First-principles data

r2SCAN+rVV10 run on Ag2SnSeS2 in Cmc21 finished: lowest Γ-point optical vibrational wavenumber = 20 cm-1, highest Γ-point phonon frequency including LO–TO splitting = 381 cm-1, polar coupling factor 1/ε(∞) − 1/ε(0) = 0.0294
r2SCAN+U run on CrTiO₃(OH) in Pmc2₁ finished: lowest Γ-point optical vibrational wavenumber = 70 cm-1
r2SCAN+U run on sodium gadolinium titanium oxide (NaGdTi₂O₆) in Pmc2₁ finished: lowest Γ-point optical vibrational wavenumber = 114 cm-1
r2SCAN+rVV10 run on ordered Mg₀.₄Cd₀.₂Zn₀.₄Te in C2 finished: lowest Γ-point optical vibrational wavenumber = 49 cm-1, highest Γ-point phonon frequency including LO–TO splitting = 274 cm-1, polar coupling factor 1/ε(∞) − 1/ε(0) = 0.0443
r2SCAN+U run on Zn₂CoTeO₆ in C2/c finished: lowest Γ-point optical vibrational wavenumber = 86 cm-1
DFT-r2SCAN run on Cu₃SbS₃ in P2₁2₁2₁ finished: lowest Γ-point optical vibrational wavenumber = 36 cm-1, frequency of the highest optical mode at q = 0 neglecting LO–TO splitting = 347 cm-1
r2SCAN+U run on lithium molybdenum oxide (LiMo₂O₄) in Imma finished: lowest Γ-point optical vibrational wavenumber = 99 cm-1
r2SCAN+rVV10 run on potassium zinc telluride (K₂ZnTe₂) in Ibam finished: lowest Γ-point optical vibrational wavenumber = 50 cm-1, highest Γ-point phonon frequency including LO–TO splitting = 190 cm-1, polar coupling factor 1/ε(∞) − 1/ε(0) = 0.0941